Computed values

iron platinum (FePt) [R3̄m] / GGA-PBEsol / crystallographic density D_x: 15.32 g/cc / average nearest-neighbor distance: 2.666 Å / length of lattice vector a: 2.692 Å / c lattice constant: 13.00 Å / average of the 12 shortest interatomic distances from the Fe site: 2.679 Å [lab value: FePt (tetraferroplatinum, tetragonal, P4/mmm): density 15.16 g/cm³]